First-principles data

The vacancy–H complex (V_{Hf}–Hᵢ) in m-hafnia (charge -1, at a 3-fold site of O, C1 symmetry, local vibrational mode: the highest of 3, mainly a stretch of O-H) was studied in DFT-r2SCAN (remark: the structure may be metastable in r2SCAN; the structure changed as it relaxed), where its isotope shift of the harmonic wavenumber (D in place of the defect's H) equals -985.7 cm-1, its harmonic H/D wavenumber ratio (D in place of the defect's H) equals 1.373 and its isotope shift of the harmonic wavenumber (¹⁸O in place of ¹⁶O at an O 0.97 Å from the defect's H) equals -11.9 cm-1.
Within DFT-r2SCAN, Mg on Si's site next to interstitial H in beta-Si3N4 (P63/m) (charge 0, Cs symmetry, local vibrational mode: the highest of 3 found about its light atoms, mainly a stretch of N-H) is found to have an isotope shift of the harmonic wavenumber (D in place of the defect's H) of -893.2 cm-1, a harmonic H/D wavenumber ratio (D in place of the defect's H) of 1.371 and an isotope shift of the harmonic wavenumber (¹⁵N in place of ¹⁴N at an N 1.03 Å from the defect's H) of -6.9 cm-1.
Si on C's site next to interstitial C in 4H-SiC (P63mc) (4H polytype, charge 0, C1 symmetry, local vibrational mode: the 2nd highest of 3) was studied in DFT-r2SCAN (remark: may lie within the host's longitudinal optical band), where its isotope shift of the harmonic wavenumber (¹³C in place of ¹²C at the defect's C) equals -18.5 cm-1 and its isotope shift of the harmonic wavenumber (¹³C in place of ¹²C at a C 1.48 Å from the defect's C) equals -12.0 cm-1.
Within DFT-r2SCAN, the C–Sb complex (C_{Si}–Sb_{Si}) in diamond cubic silicon (Fd-3m, No. 227) (charge 0, C3v symmetry, local vibrational mode: the only one, 2-fold degenerate) is found to have an isotope shift of the harmonic wavenumber (¹³C in place of ¹²C at the defect's C) of -21.3 cm-1.
C on O's site next to Sn on Ga's site in β-Ga2O3 (C2/m) (charge -1, at a 4-fold site of O and a 6-fold site of Ga, C1 symmetry, local vibrational mode: the only one, mainly a stretch of Ga-C) was studied in DFT-r2SCAN (remark: its lab check passed, but had no case like this), where its isotope shift of the harmonic wavenumber (¹³C in place of ¹²C at the defect's C) equals -31.8 cm-1.
The Zn–H complex (Zn_{Al}–Hᵢ) in alpha-aluminum oxide (R-3c, No. 167) (charge 0, C1 symmetry, local vibrational mode: the 2nd highest of 3, a bend or wag of H across its bond to O) was studied in DFT-r2SCAN, where its isotope shift of the harmonic wavenumber (D in place of the defect's H) equals -351.8 cm-1 and its harmonic H/D wavenumber ratio (D in place of the defect's H) equals 1.376.
Within DFT-r2SCAN, B on Si's site next to interstitial F in α-quartz SiO2 (P3221) (charge -1, C1 symmetry, local vibrational mode: the 4th highest of 4, in a phonon gap) (remark: its lab check passed, but had no case like this; may lie within the host's longitudinal optical band) is found to have an isotope shift of the harmonic wavenumber (¹⁰B in place of ¹¹B at the defect's B) of 7.4 cm-1.
The vacancy–H complex (V_{Hf}–Hᵢ) in monoclinic ordered Hf₀.₅Zr₀.₅O₂ (Pc, No. 7) (polar orthorhombic phase, Hf and Zr in alternate (001) planes, charge -3, C1 symmetry, local vibrational mode: the highest of 2, mainly a stretch of O-H) was studied in DFT-r2SCAN, where its isotope shift of the harmonic wavenumber (D in place of the defect's H) equals -1009.3 cm-1, its harmonic H/D wavenumber ratio (D in place of the defect's H) equals 1.374 and its isotope shift of the harmonic wavenumber (¹⁸O in place of ¹⁶O at an O 0.97 Å from the defect's H) equals -12.1 cm-1.
Within DFT-r2SCAN, the Sc–H complex (Sc_{Ga}–Hᵢ) in wurtzite gallium(III) nitride (P6₃mc, No. 186) (charge +1, Cs symmetry, local vibrational mode: the highest of 5, mainly a stretch of N-H) is found to have an isotope shift of the harmonic wavenumber (D in place of the defect's H) of -900.2 cm-1, a harmonic H/D wavenumber ratio (D in place of the defect's H) of 1.369 and an isotope shift of the harmonic wavenumber (¹⁵N in place of ¹⁴N at an N 1.02 Å from the defect's H) of -7.2 cm-1.
The Si–vacancy complex (Si_{Ga}–V_{Zn}) in monoclinic IGZO (InGaZnO₄) (P2/m, No. 10) (Ga and Zn ordered in rows, charge -1, C1 symmetry, local vibrational mode: the 3rd highest of 4, mainly a stretch of O-Si) was studied in DFT-r2SCAN (remark: its lab check passed, but had no case like this), where its isotope shift of the harmonic wavenumber (³⁰Si in place of ²⁸Si at the defect's Si) equals -3.4 cm-1 and its isotope shift of the harmonic wavenumber (¹⁸O in place of ¹⁶O at an O 1.68 Å from the defect's Si) equals -14.6 cm-1.